Calculated properties

α-quartz silica by DFT (PBEsol) → relative energy vs. the Ima2 polymorph -5.02 meV per atom
beta-quartz germanium dioxide (P6<sub>2</sub>22, no. 180) by PBE+D3(BJ) → relative energy vs. the Ima2 polymorph 44.09 meV per atom